DFT results

When a W-on-Hf substitution (W(Hf)) in monoclinic HfO2 (No. 14) (charge -1, spin 3/2, about C1 symmetry, nucleus: Hf with 7 O at 2.04 to 2.24 Å, 3.15 Å from the atom with the most spin) is calculated with DD-PBE0 on HSE06 geometries (remark: hardly checked against measurements for such a metal; the isotropic part lacks core polarization), the A_iso(¹⁷⁷Hf) is 7.58 MHz and the axial part (A∥ − A_iso)/2 of the ¹⁷⁷Hf hyperfine tensor is 0.17 MHz.